Cd5S3Se2 in R3m, (11-20) surface plane, film thickness 6.4 Å by DFT-PBE => valence band maximum below the vacuum level 5.80 eV
Lu2S3 in R-3c, (0001) surface plane, film thickness 9.0 Å by HSE06@PBE => valence band maximum below the vacuum level 7.80 eV